- YMnFeAl2C [Pmmm]: PBEsol+SOC magnetic moment 0.13 μB/atom